Mo (space group Im-3m), C trapped at a vacancy, C next to 5 Mo by DFT (r2SCAN) => shortest C-Mo interatomic distance 2.12 Å, C–vacancy distance (vacancy on the nearest ideal Mo site) 1.30 Å